Calculated properties

When gaseous Ru(C4H6)(CO)2 (name: (butadiene)dicarbonylruthenium) is calculated with G0W0@ωB97X-D3(BJ)//ωB97X-D3(BJ) (remark: not checked against measurements), the negative of the energy of occupied level 19 relative to vacuum, counted from the highest, degenerate levels grouped is 25.9 eV and the negative of the energy of occupied level 20 relative to vacuum, counted from the highest, degenerate levels grouped is 34.2 eV.